GaN (wurtzite), Mg content 37.5% and Mo content 12.5% of cation sites, zero pressure, one Ga24Mg18Mo6N48 SQS, single-domain state by HSE (remark: not checked against measurements) → piezoelectric coefficient e33 1.19 C/m2, piezoelectric coefficient e31 -0.28 C/m2, piezoelectric coefficient e15 -0.20 C/m2, effective piezoelectric stress coefficient e31,f of a clamped film -0.78 C/m2
SiN:H (Si-rich, amorphous, H content 13 at.%, model Si52N56H16), reaction Si-Si + H2 → Si-H + H-Si of one molecule with one Si-Si bond, at one 2.37 Å bond picked as typical, with the attacked Si bonded to 2 N and 2 Si, and the leaving Si to 1 H, 2 N and 1 Si at angles of 100°, 114° and 119° to the bond by PBE0-D3(BJ) on r2SCAN+rVV10 geometries (remark: the glass is a bond-switching model; the highest of 2 saddles; a higher saddle may lie on the way) → theoretical Eg (Γ point, TS) 3.34 eV
wurtzite ZnO [P63mc, #186], Ni_Zn center, charge 0, spin 1, about Cs symmetry, nucleus: O with 3 Zn at 1.96 to 1.97 Å and 1 Ni at 1.99 Å, 1.99 Å from the atom with the most spin by r2SCAN on HSE06 geometries → ¹⁷O quadrupole coupling constant 1.26 MHz, atomic spin population (Voronoi partitioning) 0.042 electrons
a-InGaO (In:Ga = 1:2), O atom (bonded to 1 In and 3 Ga at 1.94 to 2.23 Å), defect-free, melt-quenched sample 3 by r²SCAN (remark: such values missed their lab check; a learned potential made the glass) → C_Q(¹⁷O) 1.45 MHz, η (EFG) 0.77
TS of the silylation MoOCl3(g) + Si2Cl6(g) → MoO(SiCl3)Cl2(g) + SiCl4(g), doublet pathway by ωB97X-D3(BJ) → Nα − Nβ on the first reactant fragment 0.97
amorphous mixed oxide of indium, gallium and zinc in the atomic proportions 2:1:2, Ga atom (bonded to 4 O; 2.69 Å from the defect) at interstitial H (charge +1; as a hydroxyl; nearest metals In at 2.6 Å, Zn at 2.7 Å, In at 2.7 Å, Ga at 2.7 Å and In at 3.0 Å) by r²SCAN (remark: such values missed their lab check; a learned potential made the glass) → ⁷¹Ga quadrupole coupling constant (C_Q) 19.2 MHz, η (EFG) 0.03
gas-phase dissociative electron attachment e⁻ + Se(NHMe)(NEtMe) → Se(NEtMe) + NHMe⁻ by B2GP-PLYP-D3(BJ)//ωB97X-D3(BJ) (remark: not checked against measurements) → thermochemical reaction threshold ΔE(0 K) 1.59 eV
silicon cluster Si(SiH3)F2-H: Si-H cleavage by aqueous OH⁻ with N(CH3)4⁺, 1 M pre-complexed etchant, +3 explicit H2O, associative route by ωB97M-V/C-PCM//B3LYP-D4 (remark: this method missed its lab check; no saddle was found, so a constrained structure stands in for it; in ωB97M-V/SMD it lies below a neighboring minimum, so is no barrier from that side) → relative free energy of TS2 at 25 °C (Si-H cleavage, separated reactants taken as zero) -3.6 kJ mol⁻¹
amorphous phase of As2Se3, reaction Se-Se + HCl → Se-Cl + H-Se of one molecule with one Se-Se bond, d(Se–Se) = 2.36 Å, site selected for a low-lying TS, attacked Se (1 Se + 1 As), leaving Se (1 Se + 1 As, at 99° to the bond) by PBE0-D3(BJ) on r2SCAN+rVV10 geometries (remark: the same calculation in r2SCAN+rVV10 missed its lab check on reaction energies; a learned potential made the glass) → E(product) − E(empty glass) − E(free molecule) 0.38 eV
antipolar orthorhombic (Pbca) Hf0.5Zr0.5O2 with Ba on 6.25% of the cation sites and compensating vacancies on 3.12% of the O sites, clamped to the polar phase's (001) plane at +2% biaxial strain, in its own lowest orientation, one quasi-random Hf15Zr15Ba2O62 cell by r2SCAN+rVV10 (remark: not checked against measurements) → shortest cell edge in the pseudocubic setting 4.955 Å, intermediate pseudo-cubic cell parameter 5.136 Å, largest pseudocubic lattice parameter 5.403 Å
bare TiSi2 (001) substrate (C54 phase), Cl atom (bonded to Ta, and to Ti of the surface; one of 4 alike) of intact adsorbed TaCl5, adsorbate coverage of 0.64 per nm² by r2SCAN ΔSCF on r2SCAN+rVV10 geometries (remark: not checked against measurements; the thin slab distorts; the surface is metastable, as it has a lower form; at best metastable, as a reacted form is lower) → ΔEB(Cl 2p3/2) + Φ(adsorbate-free surface), relative to the average over 5 Cl bonded to Ta in gaseous TaCl5 -3.59 eV, initial-state part of the Cl 2p3/2 shift (relative to Cl bonded to Ta in gaseous TaCl5, a mean over 5 such atoms, after adding the adsorbate-free surface's work function) -1.25 eV, final-state (screening) part of the Cl 2p3/2 shift (relative to Cl bonded to Ta in gaseous TaCl5, a mean over 5 such atoms, after adding the adsorbate-free surface's work function) -2.34 eV
Cl loss from SiCl4* to give SiCl3* and Cl* on the Si-terminated (110) facet of Mo3Si already carrying 7.4 Br adatoms per nm², surface cell area 1.35 nm² by harmonic transition-state theory on rev-vdW-DF2 (remark: this method missed its lab check on clean surfaces' barriers; the saddle has no imaginary mode on a rigid slab; the layer rearranges into a higher form than its reference, and a lower one may exist; a lower path may have been missed; may be too fast, as any rise to the separated fragments isn't counted) → decadic logarithm of the forward rate coefficient in s⁻¹ at 200 °C -14.4, decadic logarithm of the forward rate coefficient in s⁻¹ at 300 °C -9.8, decadic logarithm of the forward rate coefficient in s⁻¹ at 400 °C -6.6, log10(sr) at 300 °C, with sr the reactive sticking coefficient without blocking by the layer -22.9
WC [P-6m2, #187], vacancy-mediated migration of Bi, replacing carbon, with a carbon-site vacancy as its partner by r²SCAN → Bader charge on Bi at the saddle point -0.30 e, local magnetic moment on Bi in the transition state 0 μB, saddle-point relaxation volume 23.5 Å^3, d_min(Bi-W) at the TS 2.36 Å, d_min(Bi-C) at the TS 2.36 Å
near-interface O vacancy in SiO2/GaN(1-100), 3.9 Å deep in the a-SiO2 layer measured from interface 1, bonded to 2 Si by r²SCAN (remark: one site in one model; the same calculation in HSE06 missed its lab check) → defect transition level (+2/0) above EV of GaN 0.36 eV
InGaZnO4 (amorphous), Ga atom (bonded to 4 O; 2.80 Å from the defect) at an O vacancy holding one H (charge -1; as H on metal; the missing O was bonded to 1 In, 2 Ga and 1 Zn; nearest metals Ga at 1.5 Å, Zn at 1.7 Å, In at 2.4 Å, Ga at 2.5 Å and Ga at 2.9 Å) by r²SCAN (remark: not checked against measurements; a learned potential made the glass; it may ionize in a larger cell; metals trap two of the electrons, and in HSE06 such forms are almost never as stable as charge +1; without the cell's charged background, about 0.2 eV higher per unit of positive charge; with the core hole its sign may differ) → initial-state gallium 1s core-electron binding energy minus its mean value in the film without defects 0.03 eV, Ga 1s binding energy shift in the initial-state approximation, relative to the same atom without the defect 0.08 eV
the reaction Ir(cod)(Cp)* → Ir(Cp)* + cod* on Ir(100), cod: 1,5-cyclooctadiene by optB88-vdW//rev-vdW-DF2 (remark: the same calculation in rev-vdW-DF2 missed its lab check; only an estimate, as no saddle converged) → intrinsic activation energy of the surface step, from the adsorbed reactant 2.96 eV, transition-state level on the energy profile, with the gas-phase reactant as zero 1.24 eV